Computed values

* ZrBaF6 (Cmme, orthorhombic): evGW@r²SCAN calculated band gap 11.98 eV
* TiCuAg (I4mm): HSE12s lowest optical phonon at the zone centre (negative if imaginary) 159.8 cm⁻¹
* ZnBeGe2Sb3P (P1, triclinic): DFT (r2SCAN) formation energy -0.06 eV per atom
* PdK2O3 (C2/m, monoclinic): DFT (r2SCAN) formation energy -1.03 eV per atom
* CoYK2O4 (Pm, monoclinic): LC-ωPBE largest spin moment on one atom 1.833 μB
* Na2LiFe3O6 (C2/m): DFT-PBEsol (remark: doubtful) formation energy -1.50 eV per atom
* NbVZrN3 (P3m1, trigonal), lattice fixed to that of ZrTiNbN3: PBEsol+SOC density of states within about 0.2 eV of the Fermi level 0.633 states/eV per atom
* MoV2Te6 (C2/m, monoclinic), -2.25% axial strain in the [010] direction: rVV10 volume 25.9 Å³ per atom
* Ni3CoPdPt (R3m, rhombohedral): EAM (force field) elastic Debye temperature 357.6 K
* GaPdNb (P63/mmc, hexagonal): LDA+SOC density of states within about 0.2 eV of the Fermi level 0.607 states/eV per atom
* Ni2BaSi2N (I4/mmm, tetragonal): DFT-PBEsol elastic constant C33 252.6 GPa, elastic constant C44 60.64 GPa, Poisson's ratio (Hill average) 0.313, longitudinal speed of sound in a polycrystal 5.855 km/s, transverse speed of sound in a polycrystal 3.056 km/s, elastic Debye temperature 411.0 K
* SnMoS2Te2 (C2, monoclinic): TM calculated band gap 0.97 eV